Simulation summary

Ca1 La1 N1 (space group P4/nmm) by r²SCAN+rVV10 => log moment slope with log volume -1.29, hydrostatic bulk modulus 51.9 GPa
HfV3B4 (space group Pmm2) by r2SCAN => absorption of a small sphere in water (400 to 700 nm) 12 μm²/μm³, absorption of a small sphere in water (700 to 1350 nm) 4.7 μm²/μm³